{"compound": "Sc_Al substitutional defect at the 180° DW on (11-20) in wz-AlN", "system": "one defect of charge 0 per 107 Å² of armchair inversion boundary", "method": "r2SCAN+rVV10", "remark": "not checked against measurements", "defect–domain-wall binding energy (positive = attractive) [eV]": 0.045, "absolute energy difference between the two domains [eV]": 0.000}